Calculated properties

1. Pb3ZnS4 in P4/mmm: DFT (r2SCAN) hole mass (harmonic mean over directions) 0.167 m_e